First-principles data

DFT-r2SCAN run on Hf2ZnAs (P21/m) finished: resistivity times mean free path along worst axis = 35.2 ×10⁻¹⁶ Ω m²
r2SCAN+rVV10 run on Cs4U(SCN)8 (P4/n) finished: distance to the next valence band of its spin = 0.00 eV, distance to the valence top of the other spin = 1.07 eV
DFT-r2SCAN run on Nb3Mo2 (I4/mmm) finished: formation energy = -0.12 eV per atom
DFT-r2SCAN run on La2ScSbO7 (Imma) finished: quadrupole coupling size (Sb) = 159 MHz, highest NQR line (Sb) = 47.2 MHz
DFT-HSE06 run on Ba2MnS3F2 (Pnma) finished: theoretical least direct gap = 0.76 eV
DFT-r2SCAN run on ScNiAs (Pnma) finished: mean Bader charge (Sc) = 1.55 e, mean Bader charge (Ni) = -0.28 e, mean Bader charge (As) = -1.27 e
r2SCAN+rVV10 run on PtIrTe6 (R-3) finished: states at Fermi level with spin-orbit coupling = 0.35 per eV per atom
DFT-r2SCAN run on Ti4BTe2 (I4/m) finished: field gradient Vzz (B) = 0.31 ×10²¹ V/m², field gradient's asymmetry (B) = 0.00, quadrupole coupling size (B) = 0.304 MHz, highest NQR line (B) = 0.152 MHz, field gradient Vzz (Te) = -15.3 ×10²¹ V/m², field gradient's asymmetry (Te) = 0.33